Simulation summary

crystal, symmetry, system, method, remark, smallest-magnitude principal value of the ¹⁷O hyperfine tensor [MHz], ¹⁷O principal hyperfine coupling constant (middle by magnitude) [MHz], largest-magnitude principal value of the ¹⁷O hyperfine tensor [MHz], core-polarization contribution to the ¹⁷O isotropic hyperfine coupling constant [MHz]
alpha-quartz SiO2, P3221, "Al on Si's site next to As on Si's site, charge -1, spin 1/2, about C1 symmetry, nucleus: O with 1 As at 1.69 Å and 1 Al at 1.75 Å, 1.69 Å from the atom with the most spin", HSE06, this charge is never the stable one, -4.61, -4.86, -39.8, 8.55
monoclinic HfO2, P21/c, "vacancy of O, charge -1, spin 1/2, on the O site with 4 Hf at a mean 2.20 Å, about C1 symmetry, nucleus: O with 4 Hf at 2.12 to 2.24 Å, 3.91 Å from the atom with the most spin", HSE06, -, -0.20, -0.51, -12.4, 2.50